When the 2nd TS for W-O cleavage with H2PO4⁻(aq) as the etching species and the WO2(OH)-OWO2OH cluster standing in for WO3 (3 further explicit waters, etchant at 1 mol/L, a path on which the metal first binds the new group; at this point: W-O forms) is calculated with B3LYP-D4/C-PCM, the W–O(leaving group) distance is 1.867 Å, the magnitude of the imaginary wavenumber is 56 cm^-1, the bond-forming W–O distance is 2.819 Å and the ∠(forming bond, bond to LG) is 81 °. When TS2 of the aqueous WO2(OH)-OWO2OH + F⁻ reaction (W–O cleavage, cluster model of WO3) (2 further explicit waters, etchant at 1 mol/L, a path on which the metal first binds the new group; at this point: W-O breaks and H transfer) is calculated with B3LYP-D4/C-PCM, the W–O(leaving group) distance is 2.515 Å and the magnitude of the imaginary wavenumber is 657 cm^-1. We ran B3LYP-D4/C-PCM on the third TS of the aqueous WO2(OH)-OWO2OH + HF reaction (W-O bond-breaking pathway, cluster model of WO3) (3 further explicit waters, etchant at 1 mol/L, a path on which the metal first binds the new group; at this point: W-O breaks) and found that its W–O(leaving group) distance is 3.234 Å and its magnitude of the imaginary wavenumber is 67 cm^-1. We ran B3LYP-D4/C-PCM on the third transition state (TS3) in the aqueous cleavage of the W-O bond of WO2(OH)-OWO2OH, a cluster model of WO3, by F⁻ (4 further explicit waters, etchant at 1 mol/L, a path on which the metal first binds the new group; at this point: W-O breaks) and found that its W–O(leaving group) distance is 3.224 Å and its magnitude of the imaginary wavenumber is 48 cm^-1. When the saddle point for acidic hydrolysis of the W-O bond in WO2(OH)-OWO2OH, a cluster model of WO3, by H3O⁺ in water (4 further explicit waters, etchant at 1 mol/L, hydrolysis; at this point: W-O breaks) is calculated with B3LYP-D4/C-PCM (remark: the vibrations don't confirm a saddle), the W–O(leaving group) distance is 3.110 Å and the magnitude of the imaginary wavenumber is 28 cm^-1.